Calculated properties

r²SCAN run on F at the Σ5 (001) twist grain boundary in bcc Mo, one solute atom per 0.99 nm² (remark: only its sign was checked against measurements) finished: Rice-Wang strengthening energy per solute atom (positive = strengthening, negative = embrittling), solute in its most stable site on either fracture surface = -3.18 eV, change in work of separation per unit area (solute at its most stable site on either fracture surface) = -0.51 J/m2
RPBE run on Te at the Σ5 (310)[001] symmetric tilt grain boundary in fcc Cu, one solute atom per 0.81 nm² (remark: only its sign in r2SCAN was checked against measurements) finished: ΔW_sep per solute atom (Rice-Wang), as-cleaved solute site, negative for embrittlement = -1.36 eV